First-principles data

With r2SCAN with a full core hole, we obtain for an O atom (neighbours Ga at 1.84 Å (which has 4 O), In at 2.09 Å (5 O), In at 2.30 Å (6 O)) in indium gallium oxide (amorphous, 3 In per 1 Ga) (defect-free, quenched sample 8, 1 eV broadening, energy scale calibrated to ZnO's measured peak) (remark: not checked against measurements; a learned potential made the glass) an absolute height of the 1st of 3 peaks in the oxygen K-edge absorption spectrum of 0.85 Mb, an O K-edge XAS intensity at the top of peak 2 of 3 (as a cross section) of 0.91 Mb and a σ_abs at the 3rd of 3 O K-edge peaks of 0.63 Mb.
With r2SCAN with a full core hole, we obtain for an O atom (neighbours In at 2.02 Å (which has 5 O), In at 2.06 Å (5 O), In at 2.10 Å (6 O)) in amorphous InGaZnO_x (In/Ga/Zn molar ratio 3/2/1) (defect-free, quenched sample 7, 1 eV broadening, energy scale calibrated to ZnO's measured peak) (remark: not checked against measurements; a learned potential made the glass) an absolute height of the 1st of 3 peaks in the oxygen K-edge absorption spectrum of 0.89 Mb, an O K-edge XAS intensity at the top of peak 2 of 3 (as a cross section) of 0.95 Mb and a σ_abs at the 3rd of 3 O K-edge peaks of 0.40 Mb.
With r2SCAN with a full core hole, we obtain for an O atom (of a hydroxyl; neighbours Ga at 1.93 Å (which has 5 O), Zn at 2.08 Å (5 O), Zn at 2.16 Å (5 O); H at 0.973 Å; 0.97 Å from the defect) at interstitial H (charge +1; as a hydroxyl; nearest metals Zn at 2.4 Å, Ga at 2.4 Å, Ga at 2.5 Å, Zn at 2.6 Å and Ga at 2.7 Å) in gallium zinc oxide (amorphous, 2 Ga per 1 Zn) (1 eV broadening, energy scale calibrated to ZnO's measured peak) (remark: not checked against measurements; a learned potential made the glass) an absolute height of the 1st of 2 peaks in the oxygen K-edge absorption spectrum of 1.80 Mb and an O K-edge XAS intensity at the top of peak 2 of 2 (as a cross section) of 1.04 Mb.
With r2SCAN with a full core hole, we obtain for an O atom (neighbours Ga at 1.93 Å (which has 6 O), In at 2.09 Å (5 O), In at 2.12 Å (6 O)) in amorphous In-Ga oxide (In:Ga = 1:1) (defect-free, quenched sample 5, 1 eV broadening, energy scale calibrated to ZnO's measured peak) (remark: not checked against measurements; a learned potential made the glass) an absolute height of the 1st of 2 peaks in the oxygen K-edge absorption spectrum of 0.84 Mb and an O K-edge XAS intensity at the top of peak 2 of 2 (as a cross section) of 0.73 Mb.
With r2SCAN with half a core hole, we obtain for an O atom (neighbours Ga at 1.88 Å (which has 5 O), Ga at 1.92 Å (5 O), In at 2.06 Å (5 O)) in amorphous In-Ga oxide (In:Ga = 1:2) (defect-free, quenched sample 8, 1 eV broadening, energy scale calibrated to ZnO's measured peak) (remark: not checked against measurements; a learned potential made the glass) an absolute height of the 1st of 4 peaks in the oxygen K-edge absorption spectrum of 1.04 Mb, an O K-edge XAS intensity at the top of peak 2 of 4 (as a cross section) of 1.06 Mb, a σ_abs at the 3rd of 4 O K-edge peaks of 0.98 Mb and an O K-edge NEXAFS peak height (absolute cross section, 4th of 4 peaks) of 0.51 Mb.
With r2SCAN with a full core hole, we obtain for an O atom (of a hydroxyl; neighbours Ga at 1.83 Å (which has 4 O), Zn at 1.92 Å (4 O); H at 0.981 Å; 0.98 Å from the defect) at interstitial H (charge +1; as a hydroxyl; nearest metals Ga at 2.4 Å, Zn at 2.6 Å, Ga at 2.7 Å, Ga at 2.9 Å and Zn at 3.0 Å) in amorphous In-Ga-Zn oxide (In:Ga:Zn = 1:3:2) (1 eV broadening, energy scale calibrated to ZnO's measured peak) (remark: not checked against measurements; a learned potential made the glass) an absolute height of the 1st of 2 peaks in the oxygen K-edge absorption spectrum of 1.54 Mb and an O K-edge XAS intensity at the top of peak 2 of 2 (as a cross section) of 0.43 Mb.
Calculations on an O atom (neighbours Ga at 1.78 Å (which has 4 O), Ga at 1.83 Å (5 O)) in amorphous Ga2O3 (a-Ga2O3) (defect-free, quenched sample 7, 1 eV broadening, energy scale calibrated to ZnO's measured peak) with r2SCAN with half a core hole (remark: not checked against measurements; a learned potential made the glass) yield an absolute height of the 1st of 3 peaks in the oxygen K-edge absorption spectrum of 1.14 Mb, an O K-edge XAS intensity at the top of peak 2 of 3 (as a cross section) of 1.11 Mb and a σ_abs at the 3rd of 3 O K-edge peaks of 0.82 Mb.
With LAK with a full core hole on r2SCAN geometries, we obtain for an O atom (neighbours Zn at 1.98 Å (which has 4 O), Zn at 2.03 Å (4 O), In at 2.20 Å (5 O), In at 2.24 Å (6 O)) in amorphous In-Zn oxide (In:Zn = 1:2) (defect-free, quenched sample 6, 1 eV broadening, energy scale calibrated to ZnO's measured peak) (remark: not checked against measurements; a learned potential made the glass) an absolute height of the 1st of 2 peaks in the oxygen K-edge absorption spectrum of 1.11 Mb and an O K-edge XAS intensity at the top of peak 2 of 2 (as a cross section) of 0.38 Mb.